Computed values

PET-OMat-S (machine-learned potential) predicts that Ga2 Ni1 Zr6 [P-62m] has a largest normal-mode wavenumber at the simulation cell's Brillouin-zone center of 212.1 cm^-1.

SevenNet-l3i5 (machine-learned potential) predicts that Ag2 Sr1 [C2/m] has a largest normal-mode wavenumber at the simulation cell's Brillouin-zone center of 123.6 cm^-1.